Computed values

compound; space group; case; functional; result
GeSb2Te4; -; sheet; HSE06@PBE; electron affinity χ 3.97 eV
Mn; P4132; -; r2SCAN meta-GGA; DOS within ~0.4 eV of EF 1.408 states/eV per atom